Computed values

r2SCAN run on amorphous InGaZnO4 of low density (4.75 g/cm³), 15 O atoms (those within 4 Å of the defect) at an O vacancy holding one H (charge -1; as H on metal; the missing O was bonded to 2 In, 1 Ga and 1 Zn; nearest metals Zn at 2.1 Å, Ga at 2.2 Å, In at 2.6 Å, Ga at 3.2 Å and In at 3.2 Å) (remark: not checked against measurements; a learned potential made the glass; it may ionize in a larger cell; metals trap two of the electrons, and in HSE06 such forms are almost never as stable as charge +1; includes a lasting rearrangement of the glass; without the cell's charged background, about 0.2 eV higher per unit of positive charge) finished: average initial-state O 1s core-level binding energy shift relative to the same atoms in the defect-free structure = 0.02 eV